Simulation summary

compound; symmetry; method; remark; mixing energy relative to FeTe2 and FeS2 in the Pnnm structure [meV atom⁻¹]
FeTeS; Pmn21; PBE; doubtful: it includes the strain energy of another functional's geometry; 75.95